Computed values

the (11-20) Cd₃Mg₂SSe₄ surface (space group R3m) (8.4 Å film) was studied in hybrid DFT (HSE06), where its CBM depth below vacuum equals 3.73 eV. Within hybrid DFT (HSE06), Fe on the Al site in γ-titanium aluminide (space group P4/mmm) (1 in 16) (remark: doubtful: a missing or small moment may come from starting with too little spin, or none) is found to have a substitution energy E_sub of 2.08 eV. Within r2SCAN+rVV10, the (010) Sn₂SiGe₂ surface (space group C2/m) (3.8 Å film) (remark: doubtful) is found to have a density of states N(E) averaged over approximately EF ± 0.2 eV of 0.507 states/eV per atom. the (101) Nb₂Si surface (space group I4/mcm) (7.8 Å film) was studied in r2SCAN+SOC, where its density of states N(E) averaged over approximately EF ± 0.2 eV equals 0.796 states/eV per atom.